Simulation summary

According to r²SCAN+U, Ni2FeNbO6 in R3 (at 600 K) has a median mean free path of heat carriers of 18 nm, a median group velocity v_g of the heat carriers of 3.6 km/s and a median lifetime of heat-carrying phonons of 4.1 ps. At the r²SCAN+rVV10 level, Sn2P2Se6 in P21/c (at 300 K) shows a median mean free path of heat carriers of 15 nm, a median group velocity v_g of the heat carriers of 1.7 km/s and a median lifetime of heat-carrying phonons of 7.7 ps. According to r²SCAN, Cu₂ZnSnS₄ in I4̄2m (at a temperature of 300 K) has a median mean free path of heat carriers of 180 nm, a median group velocity v_g of the heat carriers of 2.5 km/s and a median lifetime of heat-carrying phonons of 70 ps. At the r²SCAN level, La2Pd2O5 in P42/m (at 600 K) shows a median mean free path of heat carriers of 31 nm, a median group velocity v_g of the heat carriers of 2.7 km/s and a median lifetime of heat-carrying phonons of 8.6 ps. According to r²SCAN, Ag3F8 in P21/c (at 300 K) has a median mean free path of heat carriers of 5.9 nm, a median group velocity v_g of the heat carriers of 1.6 km/s and a median lifetime of heat-carrying phonons of 3.6 ps. At the r²SCAN+U level, Ba₂YFeO₆ in Fm3̄m (at a temperature of 600 K) shows a median mean free path of heat carriers of 15 nm, a median group velocity v_g of the heat carriers of 2.9 km/s and a median lifetime of heat-carrying phonons of 5.0 ps. At the r²SCAN+U level, CuCr(PO4)2 in P21/m (at 600 K) shows a median mean free path of heat carriers of 20 nm, a median group velocity v_g of the heat carriers of 3.6 km/s and a median lifetime of heat-carrying phonons of 5.7 ps. At the r²SCAN+rVV10 level, SrCa₂P₂ in P3̄m1 (at a temperature of 300 K) shows a median mean free path of heat carriers of 39 nm, a median group velocity v_g of the heat carriers of 3.1 km/s and a median lifetime of heat-carrying phonons of 11 ps. At the r²SCAN level, Mn₅GaSe₈ in F4̄3m (at a temperature of 300 K) shows a median mean free path of heat carriers of 53 nm, a median group velocity v_g of the heat carriers of 2.1 km/s and a median lifetime of heat-carrying phonons of 19 ps. According to r²SCAN, BaCuP in P6̄m2 (at a temperature of 600 K) has a median mean free path of heat carriers of 18 nm, a median group velocity v_g of the heat carriers of 2.4 km/s and a median lifetime of heat-carrying phonons of 6.8 ps. According to r²SCAN+U, Mn₂(SO₄)₃ in R3̄ (at a temperature of 300 K) has a median mean free path of heat carriers of 30 nm, a median group velocity v_g of the heat carriers of 3.1 km/s and a median lifetime of heat-carrying phonons of 8.1 ps. At the r²SCAN+rVV10 level, BaSrMgSe₃ in Pnma (at a temperature of 300 K) shows a median mean free path of heat carriers of 17 nm, a median group velocity v_g of the heat carriers of 1.9 km/s and a median lifetime of heat-carrying phonons of 8.8 ps. At the r²SCAN level, Aurivillius-phase SrBi₂Nb₂O₉ in Cmc2₁ (at a temperature of 300 K) shows a median mean free path of heat carriers of 1.1 nm, a median group velocity v_g of the heat carriers of 1.7 km/s and a median lifetime of heat-carrying phonons of 0.89 ps. According to r²SCAN+U, BaCo₂(PO₄)₂ in R3̄ (at a temperature of 600 K) has a median mean free path of heat carriers of 6.0 nm, a median group velocity v_g of the heat carriers of 2.7 km/s and a median lifetime of heat-carrying phonons of 2.6 ps. At the r²SCAN level, Cu2Ga2Se3S in C2 (at 600 K) shows a median mean free path of heat carriers of 75 nm, a median group velocity v_g of the heat carriers of 2.5 km/s and a median lifetime of heat-carrying phonons of 25 ps. At the r²SCAN level, atokite (Pd₃Sn) (at a temperature of 300 K) shows a median mean free path of heat carriers of 4.8 nm, a median group velocity v_g of the heat carriers of 2.0 km/s and a median lifetime of heat-carrying phonons of 2.3 ps.